Simulation summary

Calculations on Cu₂PdSc₈ (C2/m, No. 12) with PET-MAD-S 1.6 (machine-learned potential) yield a ΔHf of -0.28 eV atom⁻¹. With r²SCAN, we obtain for BiO₄Se₂Y₃ (Amm2, No. 38) a ΔHf of -2.80 eV atom⁻¹. Calculations on Sc2AsTe (P63/mmc) with LDA (remark: doubtful: it includes the strain energy of another functional's geometry) yield a ΔHf of -1.47 eV atom⁻¹. Calculations on BeCr₄Ru₈Sn₃ (Pm-3m, No. 221) with LDA (remark: not the ground state) yield a ΔHf of 0.04 eV atom⁻¹. Calculations on AlLuMgO₄ (R3m, No. 160) with r²SCAN yield a ΔHf of -3.37 eV atom⁻¹. With HSE06, we obtain for O₄SrY (C2/m, No. 12) (remark: doubtful: it relaxed to a cell whose proportions differ from the given one's by over 8%) a ΔHf of -2.30 eV atom⁻¹. With GGA-PBEsol, we obtain for ordered Na₀.₇₅Li₀.₂₅BeSb (I4mm, No. 107) a ΔHf of -0.16 eV atom⁻¹. Calculations on MgAg2GeSe4 (I-4) with r²SCAN yield a ΔHf of -0.55 eV atom⁻¹. With SOGGA, we obtain for Al₂RhTa (P4/mmm, No. 123) (remark: doubtful: it includes the strain energy of another functional's geometry) a ΔHf of -0.64 eV atom⁻¹. With vdW-DF2, we obtain for AuAlS2 (Ibam) a ΔHf of -0.95 eV atom⁻¹. Calculations on Ba₅OS₅Sr (Cm, No. 8) with HSE06 yield a ΔHf of -2.30 eV atom⁻¹. With LDA, we obtain for Na₂Pb₂S₃ (C2/m, No. 12) a ΔHf of -0.87 eV atom⁻¹. With r²SCAN, we obtain for GaMg₃ (R-3m, No. 166) a ΔHf of -0.09 eV atom⁻¹. With GGA-PBEsol, we obtain for BFe₆GeSi (P-6, No. 174) a ΔHf of -0.32 eV atom⁻¹. Calculations on Al₃AsN₂ (Cmc2₁, No. 36) with r²SCAN yield a ΔHf of -1.14 eV atom⁻¹. Calculations on CdPb₄S₃Se₂ (R3m, No. 160) with GGA-PBEsol yield a ΔHf of -0.54 eV atom⁻¹. Calculations on ordered Ta₀.₂₅Nb₀.₇₅W (I4mm, No. 107) with GGA-PBEsol yield a ΔHf of -0.06 eV atom⁻¹. With GGA-PBEsol, we obtain for CoP₂Ru (P2₁/m, No. 11) a ΔHf of -0.67 eV atom⁻¹. Calculations on Ag₂PdSn (P-6m2, No. 187) with r²SCAN+SOC (remark: doubtful: it includes the strain energy of another functional's geometry) yield a ΔHf of 0.13 eV atom⁻¹. Calculations on Ag₃AuBi₂In₂Sn₂ (P3m1, No. 156) with vdW-DF3-opt2 (remark: doubtful: it includes the strain energy of another functional's geometry) yield a ΔHf of 0.13 eV atom⁻¹. With r²SCAN, we obtain for YInGaN3 (P21) a ΔHf of -0.80 eV atom⁻¹. With r²SCAN, we obtain for InNiRuZr (F-43m, No. 216) a ΔHf of -0.40 eV atom⁻¹. With HSE06, we obtain for Co₂Fe₃NiPt₄ (Pmm2, No. 25) (remark: doubtful: it includes the strain energy of another functional's geometry) a ΔHf of -0.42 eV atom⁻¹. With r²SCAN, we obtain for ordered In₀.₇₅Al₀.₂₅P₀.₅As₀.₅ (Cmm2, No. 35) a ΔHf of -0.44 eV atom⁻¹.